Computed values

* bixbyite indium sesquioxide, point defect S(O), charge +3, spin 1/2, about C1 symmetry, nucleus: In with 5 O at 2.07 to 2.25 Å and 1 S at 2.63 Å, 2.63 Å from the atom with the most spin: PBEsol on HSE06 geometries (remark: this charge is never the stable one; the isotropic part lacks core polarization) Fermi contact hyperfine parameter a of ¹¹⁵In -56.3 MHz, ¹¹⁵In dipolar hyperfine coupling T (A∥ = A_iso + 2T) 2.01 MHz